DFT results

Within harmonic transition-state theory on RPBE//rev-vdW-DF2, the reaction Si2H6* → 2 SiH3* on Ru/Si-terminated CsCl-type RuSi(110) precovered with 2.1 tmm per nm² (0.97 nm² cell, tmm: trimethylenemethane) (remark: an adsorbate has partly split; it may split as it lands) is found to have a log10 of the forward rate coefficient in s⁻¹ at 200 °C of 4.2, a log10 of the forward rate coefficient in s⁻¹ at 300 °C of 5.8 and a log10 of the forward rate coefficient in s⁻¹ at 400 °C of 7.0.
Within BEEF-vdW on rescaled rev-vdW-DF2 geometries, oxygen interstitial in the subsurface region of Cu(111) (the most weakly bound atom of an adsorbed layer of 9.9 O atoms/nm² (5 per cell), with the others left on the surface, most stable site 2.15 to 4.3 Å deep) (remark: the same calculation in rev-vdW-DF2 missed its lab check on pure metals; the layer reconstructs the surface, and other reconstructions may be lower; a whole plane shifted sideways, so it may depend on the slab's size; metastable, as a structure with a displaced host atom lies lower; reference state: metastable, as a structure with a displaced host atom lies over 1 eV lower) is found to have an energy relative to adsorbed O of -0.56 eV.
Mn/WC(0001) (W-terminated, clean), single adatom was studied in r²SCAN+rVV10 (remark: this method missed its lab check on barriers; functionals disagree on its spin), where its lowest-barrier direction's hop activation energy equals 0.109 eV.
Within r2SCAN, an In atom (bonded to 6 O; to 4 O without the defect; 2.59 Å from the defect) at interstitial H (charge +1; as a hydroxyl; nearest metals Zn at 2.3 Å, Zn at 2.5 Å, In at 2.6 Å, In at 2.9 Å and Zn at 2.9 Å) in amorphous InZnO_x (In/Zn = 1/3) (remark: such values missed their lab check, which had only other elements; a learned potential made the glass; includes a lasting rearrangement of the glass) is found to have a ¹¹⁵In quadrupolar coupling constant C_Q of -240 MHz and an EFG asymmetry parameter η of 0.85.